Computed values

BiPtEu2 (Cmcm, #63) by DFT-r2SCAN -> ΔHf -0.93 eV/atom
HSI (P2_1, #4) by r2SCAN+D4 -> ΔHf 0.01 eV/atom
RhTi2 (I4/mmm, #139) by DFT-r2SCAN -> ΔHf -0.67 eV/atom
TiGeSiO6 (Cc, #9) by DFT-HSE06 -> ΔHf -2.57 eV/atom
nickel selenite (Pnma, #62) by DFT-r2SCAN -> ΔHf -0.98 eV/atom [experiment: NiSeO3 (phase not stated): formation enthalpy -135.6 kcal/mol (298 K)]
Dy2GeTe (R-3m, #166) by DFT-PBE -> ΔHf -1.19 eV/atom
CuCs2P (Cmcm, #63) by DFT-r2SCAN -> ΔHf -0.40 eV/atom
PdFe6LiN2 (Cmme, #67) by DFT-r2SCAN -> ΔHf -0.17 eV/atom
V2Al3Li5O10 (C2/m, #12) by r2SCAN+U -> ΔHf -2.77 eV/atom
antiperovskite ZnMn3C (Pm-3m, #221) by DFT-PBE -> ΔHf -0.01 eV/atom
BeKP (P4/nmm, #129) by r2SCAN+rVV10 -> ΔHf -0.51 eV/atom
Sm2(O2)3 (R-3c) by DFT-r2SCAN -> ΔHf -2.23 eV/atom
NbLu2LiO6 (R3, #146) by r2SCANh -> ΔHf -3.30 eV/atom
AlPS4 (P-42c) by r2SCAN+rVV10 -> ΔHf -0.69 eV/atom
Fe6Mn2O11 (P1, #1) by r2SCAN+rVV10 -> ΔHf -1.70 eV/atom
Na7Ni3O10 (C2/m) by r2SCAN+U -> ΔHf -1.24 eV/atom
Hf2Ti7C6 (R-3) by DFT-r2SCAN -> ΔHf -0.83 eV/atom
GaIr3Se5 (Pmn21) by r2SCAN+rVV10 -> ΔHf -0.43 eV/atom
Mn2Ca5Na4Te9 (C2/m, #12) by DFT-r2SCAN -> ΔHf -1.40 eV/atom
FeOsO4 (P21/c) by r2SCAN+U -> ΔHf -1.42 eV/atom
delta′-Al3Li by DFT-r2SCAN -> ΔHf -0.08 eV/atom
Ir17Mo2U (R-3m, #166) by DFT-r2SCAN -> ΔHf -0.21 eV/atom
Sn2YNaSe4 (C2/m, #12) by HSEsol -> ΔHf -1.15 eV/atom
SnCs2I2Cl2 (I4/mmm, #139) by DFT-r2SCAN -> ΔHf -1.57 eV/atom
Pd4CuGaAs (P4/mmm) by DFT-r2SCAN -> ΔHf -0.42 eV/atom
L12 Ir3Zr by DFT-PBE -> ΔHf -0.74 eV/atom
MgBrF5 (Imma, #74) by DFT-PBE -> ΔHf -2.00 eV/atom
SrBaSiO4 (P3m1, #156) by DFT-r2SCAN -> ΔHf -3.22 eV/atom
U2O11As2 (I4/mmm, #139), NM calculation by DFT-r2SCAN -> ΔHf -2.32 eV/atom [experiment: U2O11As2 (phase not stated): formation enthalpy -3426 kJ/mol (298 K)]
yttrium niobate (I4_1/amd, #141) by DFT-PBE -> ΔHf -3.10 eV/atom
NaSbSe2 (Cc, #9) by DFT-r2SCAN -> ΔHf -0.75 eV/atom
Ar2NaIF6 (Fm-3m) by DFT-r2SCAN -> ΔHf -1.55 eV/atom